WSTe, 2D sheet, two layers, turned 180°, S over a hollow by PBE+D3(BJ) (remark: doubtful) → ionization potential 3.22 eV
zinc-blende aluminum arsenide by DFT (LDA) → compression modulus 74 GPa; vs observed: bulk modulus 77.9 GPa (zincblende)
Sr2MgZnF8 (P4/mmm), 2 + 2 superlattice by PBEsol+D3(BJ) → me* 0.67 m_0
AuCuSn2 (Pmma) by PET-MAD-S 1.6 (machine-learned potential) → atomic volume 20.9 Å³/atom
CoNiCu (P3m1) by DFT (LDA) → magnetization M 0.68 μB/atom
KLiTe (P4/nmm) by DFT (LDA) (remark: doubtful) → harmonic mean of the directional hole effective masses 0.591 m_0
MgCdTe2 (P-4m2) by HSE06@PBE → theoretical band gap 2.26 eV
HfSe2, sheet, two layers, parallel, Se over Se by PBE+D3(BJ) → electron affinity χ 5.05 eV
SnSSe, 2D sheet, two layers, turned 180°, Se over Se by PBE0@PBE (remark: doubtful) → electron affinity χ 5.06 eV
CsKSn2P2 (P3m1), 1 + 1 superlattice by PET-OMAD-S (machine-learned potential) → arithmetic mean of the Voigt and Reuss shear moduli 15.44 GPa, E_Hill 39.17 GPa, maximum zone-centre vibrational frequency of the computational cell 290.6 cm-1, Voigt-Reuss-Hill Poisson ratio ν_VRH 0.268, vL (polycrystal) 3.381 km s⁻¹, S-wave velocity of the polycrystalline material 1.902 km s⁻¹
SiGe (I-4m2), 3 + 3 superlattice by GFN1-xTB (tight binding) → compression modulus 78 GPa
FeW (Pm-3m), 1 + 1 superlattice by PET-OMat-S (machine-learned potential) → compression modulus 235 GPa
Ti2AlSb (Pmmm) by SCAN (remark: doubtful: it includes the strain energy of another functional's geometry) → formation enthalpy -0.38 eV atom⁻¹
PdAuSn8 (C222) by DFT-PBE (remark: doubtful: it includes the strain energy of another functional's geometry) → formation enthalpy -0.15 eV atom⁻¹
cobalt(II) iodide (CoI2), 2D sheet, two layers, parallel, I over I by DFT-HSE06 (remark: doubtful: this k-mesh is coarse for a metal) → E_vac − EF 5.37 eV
Al2SbAs (P-4m2), 1 + 1 superlattice by PBE+D3(BJ) → harmonic mean of the directional hole effective masses 0.193 m_0